Computed values

Mo2 Nb1 Re1 S8, isolated sheet by PW91 (remark: doubtful: it includes the strain energy of another functional's geometry) -> mixing enthalpy ΔH_mix with respect to MoReS4 and MoNbS4 in the same 2D structure -122.3 meV per atom